{"compound": "amorphous Al2O3 with 7.2 OH per nm²", "system": "reaction [C2H3O2]* + Ru(tmm)(CO)3 → [C2H3O2]Ru(tmm)(CO)2* + CO (Ru(tmm)(CO)3 = tricarbonyl(trimethylenemethane)ruthenium) at a full inhibitor layer of acetic acid (bound by AcOH + OH* → C2H3O2* + H2O; 5.4 per nm²), less one molecule per cell,, 1.11 nm² cell, gas at 10 Pa", "method": "transition-state theory on r2SCAN+rVV10", "remark": "not checked against measurements; an unconfirmed saddle; one patch of a glass that a learned potential made; the reference layer relaxed to a lower form; the slab has a lower form; with estimated vibrations", "Arrhenius activation energy Ea with the adsorbed state as initial state, T = 250 °C [eV]": 1.84, "log10 of the pre-exponential factor for the reaction from the adsorbed state in s⁻¹ at 250 °C": 12.0, "log10 of the forward rate constant from the adsorbed state (s⁻¹) at 250 °C": -5.8, "lg(k_rev/s⁻¹), T = 250 °C": 5.9, "log10 of the reaction probability at 250 °C": -19.0}
{"compound": "the gas-phase ion-pair formation e⁻ + CFBrI2 → CFI2⁺ + Br⁻ + e⁻", "method": "B2GP-PLYP-D3(BJ)//ωB97X-D3(BJ)", "remark": "not checked against measurements", "thermochemical threshold at 0 K [eV]": 6.79}
{"compound": "Si(100)-(2×1):Cl with one Cl per dimer Si atom", "system": "recoil ejection of SiCl from the surface, surface-normal impulse toward the vacuum on all of SiCl, linked to the slab by 3 Si–Si bonds, its Si located 1.94 Å below the uppermost atom, 1.18 nm² cell at 0 K", "method": "DFT-r2SCAN", "mean length of its Si-Si bonds to the surface (before the kick) [Å]": 2.38, "Si-Cl bond length within the group (before the kick) [Å]": 2.06, "total Bader charge of the group before recoil [e]": -0.06}
{"compound": "gas-phase reaction Mo(OiPr)5 → MoH(OiPr)4 + Me2CO", "method": "PBE0-D3(BJ)", "remark": "not checked against measurements; the saddle lies below the separated products", "single-step barrier height in enthalpy at 298 K [kJ mol⁻¹]": 157.6, "entropy of activation at 298 K and 1 bar (one step) [J/(mol K)]": -12}
{"compound": "Al3Zr", "space_group": "Pm-3m", "system": "randomly distributed Al vacancies, Al-site fraction 8%, overall site fraction 5.8/100", "method": "DFT-PBEsol", "N(EF) [states/(eV atom)]": 0.31}
{"compound": "α-quartz SiO2", "space_group": "P3221", "system": "lead substitutional on silicon (Pb_Si), lowest-energy configuration for each charge state", "method": "DD-r2SCAN", "remark": "not checked against measurements", "P_min (q = 0), lowest principal value of the elastic dipole tensor Pij (P > 0 for expansion) [eV]": -0.5, "intermediate principal elastic dipole component, charge 0 (sign convention: positive = expansive) [eV]": 3.3, "maximum eigenvalue of the elastic dipole tensor Pij for q = 0 (positive = expansive) [eV]": 7.5}
{"compound": "SiHF2* ⟶ SiHF* + F* at the Si-terminated (011) facet of RhSi (MnP structure type, lattice constants b < a < c)", "method": "optB88-vdW//rev-vdW-DF2", "remark": "the same calculation in rev-vdW-DF2 missed its lab check", "activation energy (Ea) relative to the adsorbed reactant state [eV]": 0.23}
{"compound": "gaseous Sn(OH)(acac)⁺", "system": "doublet, cation of: (acetylacetonato)(hydroxo)tin", "method": "ωB97X-D3(BJ)", "charge on the Sn atom from Hirshfeld population analysis (HPA) [e]": 0.65, "q_Hirshfeld(OH) [e]": -0.23, "Hirshfeld charge on the acac ligand [e]": 0.58, "Hirshfeld atomic spin population of tin": 0.01, "Hirshfeld spin population on the hydroxo ligand": 0.03, "Hirshfeld spin population on the acetylacetonato ligand": 0.96}
{"compound": "hcp Ti", "system": "zirconium–vacancy pair moving on the titanium sublattice, path: the lowest for long-range travel", "method": "RPBE", "remark": "a rival form or path lies close; the same calculation in PBEsol missed its lab check", "lowest principal value of the elastic dipole difference, saddle point minus orientation-averaged ground state (positive = expansive) [eV]": -3.2, "intermediate principal value of the saddle-point elastic dipole tensor relative to the orientation-averaged ground state (positive = expansive) [eV]": -2.4, "max. principal value of the migration dipole tensor, transition state minus orientational average of the ground state (> 0 for expansion) [eV]": 5.2}
{"compound": "H2O + Ga(OH)2(NH2)(H2O) reaction yielding NH3 + Ga(OH)3(H2O) in water", "system": "in pure water, 1 M undissociated molecules, continuum solvation only", "method": "LC-ωPBE-D3(BJ)/SMD//B3LYP-D4", "remark": "checked against only a few measurements", "ΔrG(25 °C) [kJ mol⁻¹]": 45.1}
{"compound": "Cl atom transfer from adsorbed SiCl3CH3 to the Si-terminated C54-TiSi2(111) surface, leaving SiCl2CH3*", "method": "harmonic transition-state theory on rev-vdW-DF2", "remark": "this method missed its lab check on barriers", "log10(kf/s⁻¹) at 200 °C": 4.8, "log10(kf/s⁻¹) at 300 °C": 6.1, "log10(kf/s⁻¹) at 400 °C": 7.0, "log10 of the reverse reaction rate per site in s⁻¹ at unit coverages and 300 °C": 2.1, "log10 of the reaction probability per incident gas molecule at 300 °C": -7.0}
{"compound": "gaseous AlCpI2", "system": "10 Pa in 100 Pa of N2", "method": "unimolecular rate theory on CCSD(T)//PBE0-D3(BJ)", "remark": "the same calculation in ωB97M-V missed its lab check on main-group rates", "upper bound on the total one-step unimolecular decomposition rate constant, as log10(k/s⁻¹), at 100 °C": -25.4, "upper bound on the total one-step unimolecular decomposition rate constant, as log10(k/s⁻¹), at 200 °C": -15.9, "upper bound on the total one-step unimolecular decomposition rate constant, as log10(k/s⁻¹), at 300 °C": -9.7, "upper bound on the total one-step unimolecular decomposition rate constant, as log10(k/s⁻¹), at 400 °C": -5.4, "minimum possible temperature for the overall single-step unimolecular decomposition rate to reach 0.01 s⁻¹ [°C]": 510}
{"compound": "Si0.75Ge0.25(001) 2×1, H-covered, strained to Si, −1.0%", "system": "reaction Si2H6(g) + H* → SiH3* + SiH4(g) (exchange with a surface group; the molecule's Si atom gives one of its own H atoms to the leaving group, and takes the surface's) at a surface Si atom, 2.36 nm² surface cell", "method": "r2SCAN+rVV10", "remark": "not checked against measurements; one random arrangement of the alloy", "activation barrier from the adsorbed state [eV]": 1.87, "ΔETS with reactants at infinite separation as reference [eV]": 1.52, "barrier for the back reaction of the adsorbed products [eV]": 1.96, "maximum uphill energy along the full pathway through desorption, from any state to any later one [eV]": 1.87}
{"compound": "a free-standing (0001) film of 3 cation layers cut from wurtzite (P63mc) ZnO", "system": "bare, faces named by its polarization as cut", "method": "one-shot HSE06 on r2SCAN+rVV10 orbitals and geometries", "remark": "not checked against measurements; the film left that phase as it relaxed, and what it became depends on the search; the k-mesh can miss a band edge", "ionization potential of the positively poled surface [eV]": 6.42, "IE of the P⁻ face [eV]": 6.43, "EA of the positively polarized surface [eV]": 3.25, "χ (P⁻ surface) [eV]": 3.26, "computed energy band gap (counting any surface states) [eV]": 3.17}
{"compound": "electron-impact ion-pair formation from gas-phase RhCl2Br giving RhClBr⁺ and Cl⁻", "method": "PBE0-D3(BJ)//ωB97X-D3(BJ)", "remark": "not checked against measurements; a ground state's spin is unsure", "thermochemical threshold at 0 K [eV]": 8.37}
{"compound": "Ir", "space_group": "Fm-3m", "system": "isolated [110] nanowire with a diameter of 0.97 nm, made, 14 atoms/cell, 300 K, I ∥ wire axis", "method": "RPBE on rescaled r2SCAN geometries", "remark": "not checked against measurements; functionals differ widely on its moments", "ballistic conductance Gb [G₀]": 17.7, "ballistic conductance per unit cross-sectional area [×10¹⁵ S/m²]": 1.84, "conductance per unit cross section relative to bulk in the ballistic limit": 0.922, "CRTA conductivity divided by the bulk value at identical τ": 0.598, "majority-spin ballistic conductance fraction G_maj/(G_maj + G_min) [%]": 53}
{"compound": "Ge-substituted anatase TiO2 (1 Ge on Ti sites per 16 formula units)", "system": "stress-free, space group P-4m2, the ideal anatase cell's axes a ≤ b, single domain at 0 K and fixed strain", "method": "DFT-PBEsol", "remark": "the same calculation in r2SCAN+rVV10 missed its lab check", "dielectric constant along b between fields of ±1 MV/cm": 53.0, "electric-field-induced polarisation in the b direction under 1 MV/cm [μC/cm2]": 4.61, "dielectric energy density at an applied field of 1 MV/cm in the b direction [J/cm³]": 2.29}
{"compound": "Pca2_1 Hf0.5Zr0.5O2 (111) slab in vacuum (2 cation layers)", "system": "P along c, Hf and Zr ordered on alternate planes, F⁻ adsorption on the positive side and F-for-O substitution on the negative side, 1 of each per 45 Å²", "method": "PBEsol on r2SCAN+rVV10 geometries", "remark": "not checked against measurements", "surface energy σ (mean of both faces, relative to the crystal and free HF and H2O at 0 K) [J m-2]": 0.79, "energy with respect to the bulk monoclinic (P21/c) phase and isolated HF and H2O molecules at 0 K [meV per cation]": 611.2, "energy of the parent bulk crystal relative to the bulk monoclinic (P21/c) phase [meV per cation]": 55.2, "formation energy per surface charge pair from the bare film and HF, with H2O as byproduct (negative values are favorable) [eV]": -2.559, "vacuum level offset ΔE_vac (positive polar face minus negative polar face) [eV]": 0.49}
{"compound": "amorphous In-Ga-Zn oxide (In:Ga:Zn = 3:1:2)", "system": "Zn atom (bonded to 4 O at 1.98 to 2.14 Å), defect-free, quenched sample 3", "method": "DFT-r2SCAN", "remark": "such values missed their lab check; a learned potential made the glass", "QCC C_Q for Zn-67 [MHz]": 31.2, "electric field gradient asymmetry parameter": 0.38}
{"compound": "H2* → 2 H* on PF3-precovered Rh(111) (3.0 PF3/nm²)", "system": "surface cell area 1.01 nm²", "method": "RPBE//rev-vdW-DF2", "remark": "not checked against measurements; it may split as it lands", "reaction energy for separately adsorbed reactants and products [eV]": -0.47}
{"compound": "wurtzite AlN co-doped with Ca (12.5% of cation sites) and Ge (12.5% of cation sites)", "system": "zero pressure, single Al36Ca6Ge6N48 SQS realization, lowest switching path found with all atoms free to move independently, 48 f.u.", "method": "DFT (LDA)", "remark": "not checked against measurements", "polarization switching barrier [meV per formula unit]": 67.8}
{"compound": "InP (F-43m) with C on 3.12% of the P sites (6.1×10²⁰ cm⁻³)", "system": "periodic array of neutral dopants, at the undoped r2SCAN+rVV10 lattice, no spin-orbit coupling", "method": "HSE06 on r2SCAN geometries", "remark": "not checked against measurements", "Fermi energy below the valence band edge for jellium doping of the pure host to the same hole density [eV]": 0.185}
{"compound": "H-passivated 4H-SiC(0001) surface with bilayer steps", "system": "reaction SiHCl(g) + H* → SiH2Cl* (insertion in a surface bond) at a surface C atom at a step's edge, 2.62 nm² surface cell", "method": "r2SCAN+rVV10", "zero-point correction to Ea from the adsorbed state [eV]": -0.08, "ZPE correction to the transition state energy, referenced to the separated reactants [eV]": -0.04, "zero-point vibrational energy (ZPVE) correction to the adsorption energy of the reactant before it reacts [eV]": 0.04, "zero-point correction to ΔE_rxn, from the separated reactants to the product [eV]": 0.07}
{"compound": "TiN", "space_group": "Fm-3m", "system": "interstitial oxygen atom (O_i), lowest-energy site, O coordinated by 4 Ti and 4 N, relative to gas-phase O2", "method": "RPBE on rescaled r2SCAN geometries", "remark": "not checked against measurements", "energy of solution ΔE_sol (ZPE not included) [eV]": 2.35, "impurity solution energy after r2SCAN zero-point correction [eV]": 2.43}
{"compound": "short-circuited TiN(111)/Al0.67Sc0.33N(0001)/TiN(111) capacitor with a wurtzite film and Ti-terminated electrodes", "system": "12 cation layers, ordered alloy whose minority cations form zigzag chains, rocksalt TiN pseudomorphic to the film, single ferroelectric domain, abrupt junctions", "method": "HSE06 band edges on the r2SCAN+rVV10 line-up", "remark": "this method missed its lab check; the electrode is strained by up to 5.6%", "n-type Schottky barrier with polarisation pointing away from the interface [eV]": 1.02, "electron Schottky barrier height with polarization pointing toward the interface [eV]": 2.09, "Schottky barrier for holes ΦBp (P away from the contact) [eV]": 3.26, "Φp (P pointing toward the interface) [eV]": 2.19}
{"compound": "InP (F-43m) at 6.25% Te occupancy of the P site (1.2×10²¹ Te atoms per cm³)", "system": "ordered neutral dopants, r2SCAN+rVV10 lattice parameters of the pristine host, spin-orbit coupling neglected", "method": "TASK on r2SCAN geometries", "remark": "the same calculation in HSE06 missed its lab check", "computed ΔEg (undoped host, same electron density, jellium background) [eV]": -0.042}
{"compound": "an N vacancy near the interface of SiO2 on the polar faces of GaN", "system": "1.3 Å into the GaN from interface 1, the Ga face, (0001), of GaN against SiO2, at a site bonded to 4 Ga", "method": "DFT-HSE06", "remark": "one site in one model; shallow levels aren't counted; the defect moves or rebonds away from this site; includes a wider rearrangement of the stack", "lowest-energy charge state with the Fermi level at the GaN valence band edge [e]": 3, "stable charge q at the GaN conduction-band edge Fermi level position [e]": -1}
{"compound": "amorphous In-Ga-Zn oxide (In:Ga:Zn = 2:1:2)", "system": "O atom (bonded to 2 In and 2 Zn; 3.61 Å from the defect) at an O vacancy (charge 0; the missing O was bonded to 3 In; nearest metals In at 1.8 Å, In at 1.9 Å, In at 2.5 Å, In at 3.2 Å and Zn at 3.5 Å)", "method": "LAK on r2SCAN geometries", "remark": "such values missed their lab check; a learned potential made the glass", "¹⁷O C_Q [MHz]": 2.69}
{"compound": "reaction AlCl(AsH3)(g) + e⁻ → AlCl⁺(g) + AsH3(g) + 2e⁻", "method": "B2GP-PLYP-D3(BJ)//ωB97X-D3(BJ)", "remark": "not checked against measurements", "thermochemical threshold at 0 K [eV]": 9.25}
{"compound": "cubic Y2O3", "space_group": "Ia-3", "system": "nitrogen substitutional on oxygen (N_O)", "method": "DFT-HSE06", "remark": "not checked against measurements", "ZPL energy for electron capture by the 0 charge state [eV]": 3.22, "relaxation energy for electron capture in charge state 0 [eV]": 1.10, "avg. phonon energy (e⁻ capture at q = 0) [meV]": 52, "lower bound on the Huang–Rhys factor S for electron capture in charge state 0": 21.2, "classical electron capture barrier for charge state 0 [eV]": 1.03, "photoluminescence peak energy for radiative recombination of a conduction-band electron with the defect in charge state 0 [eV]": 2.13}
{"compound": "Pca2_1 HfO2 (110) slab in vacuum (7 cation layers)", "system": "without surface passivation, polar axis along [001]", "method": "r2SCAN+rVV10", "remark": "not checked against measurements", "polar displacement at the film center normalized to the bulk value (along the bulk polar direction) [%]": 100, "magnitude of the in-plane cation–anion polar displacement at the film center [Å]": 0.287, "magnitude of the out-of-plane cation–anion polar displacement at the film center [Å]": 0.003}
{"compound": "CH3NH2* dissociation to CH2NH2* + H* at the (111) surface of molybdenum", "method": "optB88-vdW//rev-vdW-DF2", "remark": "not checked against measurements", "reaction energy for separately adsorbed reactants and products [eV]": -0.24}